| Crystal | Case | Functional | Remark | Isotropic HFCC of ⁶⁷Zn [MHz] | ⁶⁷Zn hyperfine coupling Axx (smallest-magnitude principal value) [MHz] | Principal ⁶⁷Zn hyperfine coupling constant of intermediate magnitude [MHz] | Principal ⁶⁷Zn HFCC (largest in magnitude) [MHz] |
|---|---|---|---|---|---|---|---|
| amorphous oxide of Ga and Zn in the atomic ratio 2:1 | Zn atom (neighbours O at 1.92, 1.96, 1.97 and 1.99 Å; H at 1.77 Å; nearest metal Ga at 2.91 Å; 1.77 Å from the defect) at an O vacancy holding two H (charge +1; as two H on metals; the missing O was bonded to 2 Ga and 2 Zn; nearest metals Ga at 2.2 Å, Zn at 2.4 Å, Ga at 2.4 Å, Zn at 2.6 Å and Ga at 3.6 Å) | HSE06 on r2SCAN geometries | a learned potential made the glass; the isotropic part lacks core polarization; this form is never the stable one in HSE06 | -36.6 | -22.3 | -36.6 | -51.0 |
| amorphous InGaZnO4 of low density (4.75 g/cm³) | Zn atom (neighbours O at 1.79, 1.82 and 2.27 Å; nearest metal Zn at 2.90 Å; 2.9 Å from the defect) at an O vacancy (charge +1; the missing O was bonded to 1 In, 1 Ga and 2 Zn; nearest metals Zn at 2.1 Å, Ga at 2.2 Å, In at 2.4 Å, Zn at 2.9 Å and Zn at 2.9 Å) | HSE06 on r2SCAN geometries | not checked against measurements; a learned potential made the glass; the isotropic part lacks core polarization; this form is never the stable one in HSE06 | -20.2 | -18.2 | -19.0 | -23.3 |